Computed values

Task: estimate the a fit to the RPA's screening (on r2SCAN's bands) result for hexagonal alpha-aluminium sulfide.
Answer: range-separation parameter 1.23 Å⁻¹